Simulation summary

α-sodium alanate (001) surface, top layer 2 H, then NaAl, from the bulk band edges by HSE06 => CBM depth below vacuum 1.39 eV
Gd3NbO7 [C2221], (110) surface, ending in O over 2 O, from the bulk band edges by HSE06 => CBM depth below vacuum 2.56 eV
C14H16N2O8Zn [P-1], (110) surface, ending in 2 H (out of 3 H) over H, from the bulk band edges by r2SCAN+rVV10 => CBM depth below vacuum 3.85 eV
TiNbSbO6 [P-1], (01-1) surface, ending in O (out of NbO) over O, O, Nb (out of NbO) and Sb, from the bulk band edges by r2SCAN => CBM depth below vacuum 5.02 eV